formula & system & functional & Zn-Se distance (bond to the leaving group) [Å] \\
\hline
intermediate formed when H$_{2}$O$_{2}$ oxidizes the Zn-Se bond of the ZnSe model cluster Zn(OH)(H$_{2}$O)$_{2}$-SeH in water & 3 further explicit waters, etchant at 1 mol/L, multistep oxidation; at this point: with the bond whole and a new group other than water on the metal & B3LYP-D4/C-PCM & 2.400 \\